First-principles data

crystal & space group & case & functional & remark & result \\
\hline
α-quartz germanium dioxide & P3₁21 & B_Ge, spin-polarized, total moment 2 μB at charge state +1 and 1 μB at charge state 0, not the lowest-energy structure but a metastable one at charge state +1 & HISS & the same atoms are lower as another defect; this method missed its lab check & transition level above valence band (+1/0) 0.86 eV; transition level below conduction band (+1/0) 6.05 eV \\
diamond cubic Si & Fd-3m & Bi on Si's site next to C on Si's site, net spin 0 μB at charge +1 and 1 μB at charge 0 & HSE06 & - & transition level above valence band (+1/0) 0.78 eV; transition level below conduction band (+1/0) 0.36 eV \\
ordered Ga₀.₂₅Al₀.₇₅P & P4̄3m & Ta_Ga, atomically ordered alloy & HSE06 & spin-orbit coupling matters here, and is left out; less sure for a partly filled d or f shell & transition level above valence band (+2/+1) 0.58 eV; transition level below conduction band (+2/+1) 1.72 eV; transition level above valence band (+1/0) 1.24 eV; transition level below conduction band (+1/0) 1.07 eV \\
cubic gallium antimonide & - & Pd_Ga & DD-RSH-CAM & an unsure finite-size correction; spin-orbit coupling matters here, and is left out; may be too deep; less sure for a partly filled d or f shell & transition level above valence band (0/-1) 0.29 eV; transition level below conduction band (0/-1) 0.72 eV; transition level above valence band (-1/-2) 0.66 eV; transition level below conduction band (-1/-2) 0.35 eV \\
B-niobium pentoxide & C2/c & Wᵢ & DD-RSH-CAM & a lower state may be missing; spin-orbit coupling matters here, and is left out; less sure for a partly filled d or f shell; the guest may have taken a host atom's site; this method missed its lab check & transition level above valence band (+5/+4) 3.48 eV; transition level below conduction band (+5/+4) 1.34 eV; transition level above valence band (+4/+2) 3.88 eV; transition level below conduction band (+4/+2) 0.94 eV \\
ordered In₀.₅Al₀.₅P & P4̄m2 & Cu_In & HSE06 & less sure for a partly filled d or f shell; this method missed its lab check & transition level above valence band (0/-1) 0.39 eV; transition level below conduction band (0/-1) 1.87 eV; transition level above valence band (-1/-2) 1.03 eV; transition level below conduction band (-1/-2) 1.23 eV \\
monoclinic hafnium oxide & P2₁/c & Mg_Hf-W_Hf pair, most stable geometry for each charge state & HSE06 & not checked against measurements & transition level above valence band (0/-1) 3.30 eV; pressure coefficient of the transition level's height above the valence band (0/-1) 11 meV/GPa; pressure coefficient of the transition level's depth below the conduction band (0/-1) -10 meV/GPa \\
BN & F-43m & Mg on B's site next to Mg on B's site, in its lowest form at each charge & r2SCAN & the pair may not be bound; not checked against measurements & transition level above valence band (-1/-2) 1.45 eV; pressure coefficient of the transition level's height above the valence band (-1/-2) 4 meV/GPa; pressure coefficient of the transition level's depth below the conduction band (-1/-2) -1 meV/GPa \\